Calculated properties

crystal & case & method & result \\
\hline
gaseous Ni(CO)3(NMe3) & name: tricarbonyl(trimethylamine)nickel & ωB97M-V without VV10//ωB97X-D3(BJ) & electric dipole moment 4.22 D \\
gaseous BMe2(SiH3) & - & PBE0-D3(BJ) & molecular dipole moment 1.36 D; E(HOMO) -7.60 eV; theoretical HOMO-LUMO separation 6.27 eV; ZPE 263.8 kJ mol⁻¹; standard molar entropy S°_m(298 K) 356 J/(mol K); harmonic wavenumber of the strongest infrared band 2193 cm^-1 \\